alpha-bismuth oxide (P21/c), substitutional Pb impurity at the Bi site, site 4e at 0.02 0.18 0.36, in the growth that favours it most
functional: r²SCAN with HSE06 band edges
formation energy with the Fermi level at midgap: 0.06 eV